crystal, space group, system, measured, method, formation enthalpy [eV per atom]
RaTiS3, Pm-3m, -, -, r2SCAN+rVV10, -1.90
KMn2F6, Fm-3m, -, -, r2SCAN, -2.97
SmS, Fm-3m, spin-restricted, "SmS (Fm-3m): formation enthalpy -103.2 kcal/mol, or -2.238 eV/atom (298 K)", PBE, -2.03
Th3N4, R-3m, -, formation enthalpy -309 kcal/mol (298 K), PBE, -1.58
TaNiIr2, Cmcm, -, -, r2SCAN, -0.58
Li4Fe5(PO4)6, P-1, -, -, r2SCAN+U, -2.32
Rb2AgIBr2, Pnma, -, -, HSEsol, -1.37
Lu4Hf3O12, P-1, -, -, r2SCANh, -3.88
Hf2WOs3, P6_3/mmc, -, -, PBE, -0.36
PtSeS, P2_12_12_1, -, -, r2SCAN+D4, -0.35
V5CN4, Amm2, -, -, PBE, -0.95
Mn2Th3Ge2O4, I4/mmm, -, -, r2SCAN, -2.55
3R-CuAlO2, -, -, -, HSE06, -2.19
Ir5Si3, Pbam, -, -, r2SCAN, -0.53
LiBe(SO4)F, P2_1, -, -, r2SCAN, -2.27
Ho6RuAu2, P-62m, -, -, r2SCAN, -0.59